At the HSE06 (partly with r²SCAN force constants) + T-matrix and Boltzmann transport level, interstitial Na in 4H-SiC [P63mc] (4H polytype, charge +1, no free-carrier scattering, 1e20 defects/cm³, averaged over directions) (remark: the same calculation in r2SCAN missed its lab check on dopants that give free carriers; the defect's scattering is probably a little low; from a small supercell, whose images affect the defect strongly) shows a reduction of the lattice thermal conductivity at 300 K of 33 % and an added thermal resistivity at 300 K of 1.1 m K/kW.
At the HSE06 (partly with r²SCAN force constants) + T-matrix and Boltzmann transport level, a copper-on-indium substitution in bixbyite In2O3 [Ia-3] (In site with S6 symmetry, charge state +2, free-carrier scattering neglected, defect concentration 1 × 10²⁰ cm⁻³) (remark: the same calculation in r2SCAN missed its lab check on dopants that give free carriers; the defect's scattering is probably a little low) shows a reduction of the lattice thermal conductivity at 300 K of 8.8 % and an added thermal resistivity at 300 K of 7.5 m K/kW.
At the PBEsol (partly with r²SCAN force constants) + T-matrix and Boltzmann transport level, La on Al's site in wurtzite AlN [P63mc] (neutral, 1e20 defects/cm³, averaged over directions) (remark: the same calculation in r2SCAN missed its lab check; from a small supercell, whose images affect the defect strongly) shows a reduction of the lattice thermal conductivity at 300 K of 68 % and an added thermal resistivity at 300 K of 6.9 m K/kW.
At the r²SCAN + T-matrix and Boltzmann transport level, rhenium on a lattice site in diamond (C) (q = -1, defect density 1×10²⁰ cm⁻³, without phonon-carrier scattering) (remark: this method missed its lab check on dopants that give free carriers) shows a reduction of the lattice thermal conductivity at 300 K of 82 % and an added thermal resistivity at 300 K of 1.9 m K/kW.
At the PBEsol (partly with r²SCAN force constants) + T-matrix and Boltzmann transport level, a hafnium-on-zinc substitution in wurtzite ZnO [P63mc] (q = +2, defect density 1×10²⁰ cm⁻³, without phonon-carrier scattering, orientational average) (remark: the same calculation in r2SCAN missed its lab check on dopants that give free carriers; the defect's scattering is probably a little low; the change in the bonds probably reaches beyond the atoms calculated) shows a reduction of the lattice thermal conductivity at 300 K of 47 % and an added thermal resistivity at 300 K of 19 m K/kW.
At the r²SCAN + T-matrix and Boltzmann transport level, an erbium-on-gallium substitution in cubic GaAs (1 × 10²⁰ neutral defects per cubic centimeter) (remark: this method missed its lab check) shows a reduction of the lattice thermal conductivity at 300 K of 53 % and an added thermal resistivity at 300 K of 26 m K/kW.
According to PBEsol (partly with r²SCAN force constants) + T-matrix and Boltzmann transport, an interstitial tantalum atom in cubic BAs [F-43m] (q = +1, defect density 1×10²⁰ cm⁻³, without phonon-carrier scattering) (remark: the same calculation in r2SCAN missed its lab check on dopants that give free carriers; from a small supercell, whose images affect the defect strongly) has a reduction of the lattice thermal conductivity at 300 K of 95 % and an added thermal resistivity at 300 K of 14 m K/kW.
According to PBEsol (partly with r²SCAN force constants) + T-matrix and Boltzmann transport, an aluminum-on-gallium substitution in zinc-blende GaSb [F-43m] (1 × 10²⁰ neutral defects per cubic centimeter) (remark: the same calculation in r2SCAN missed its lab check; the host's gap nearly or wholly closes in this functional) has a reduction of the lattice thermal conductivity at 300 K of 10 % and an added thermal resistivity at 300 K of 3.9 m K/kW.
According to HSE06 (partly with r²SCAN force constants) + T-matrix and Boltzmann transport, an interstitial boron atom in Si-I (q = +1, defect density 1×10²⁰ cm⁻³, without phonon-carrier scattering) (remark: the same calculation in r2SCAN missed its lab check on dopants that give free carriers; from a small supercell, whose images affect the defect strongly) has a reduction of the lattice thermal conductivity at 300 K of 31 % and an added thermal resistivity at 300 K of 2.6 m K/kW.
At the HSE06 (partly with r²SCAN force constants) + T-matrix and Boltzmann transport level, an interstitial fluorine atom in ZB InP (q = -1, defect density 1×10²⁰ cm⁻³, without phonon-carrier scattering) (remark: the same calculation in r2SCAN missed its lab check on dopants that give free carriers; the defect's scattering is probably a little low) shows a reduction of the lattice thermal conductivity at 300 K of 45 % and an added thermal resistivity at 300 K of 12 m K/kW.
At the PBEsol (partly with r²SCAN force constants) + T-matrix and Boltzmann transport level, a fluorine-on-arsenic substitution in zinc-blende AlAs [F-43m] (defect charge +2, F in a relaxed off-site position, scattering by free carriers excluded, 1e20 defects per cm³) (remark: the same calculation in r2SCAN missed its lab check on dopants that give free carriers; the defect's scattering is probably a little low) shows a reduction of the lattice thermal conductivity at 300 K of 70 % and an added thermal resistivity at 300 K of 32 m K/kW.
At the r²SCAN + T-matrix and Boltzmann transport level, the phosphorus monovacancy (V_P) in cubic GaP (q = +3, defect density 1×10²⁰ cm⁻³, without phonon-carrier scattering) (remark: this method missed its lab check on dopants that give free carriers; the defect's scattering is probably a little low; a lower structure may have been missed; this charge state may not be the stable one) shows a reduction of the lattice thermal conductivity at 300 K of 74 % and an added thermal resistivity at 300 K of 27 m K/kW.